First-principles data

Within r²SCAN, YSc5Zn4 in P4/mmm, no. 123 is found to have an average atomic basin volume of yttrium from Bader analysis of 26.3 Å3, an average atomic basin volume of scandium from Bader analysis of 15.5 Å3 and an average atomic basin volume of zinc from Bader analysis of 25.7 Å3.
ScFe3Rh4 in P4/mmm, no. 123 was studied in r²SCAN, where its average atomic basin volume of scandium from Bader analysis equals 9.2 Å3, its average atomic basin volume of iron from Bader analysis equals 10.9 Å3 and its average atomic basin volume of rhodium from Bader analysis equals 17.8 Å3.
SrTmCuSe3 in Cmcm, no. 63 was studied in r²SCAN (remark: 4f levels left out), where its ΔE_hull equals 0.0 meV/atom and its D_calc equals 6.44 g/cc.
Within r²SCAN, Hf2PdAl2 in P4/mbm, no. 127 is found to have a ΔHf of -0.61 eV atom⁻¹.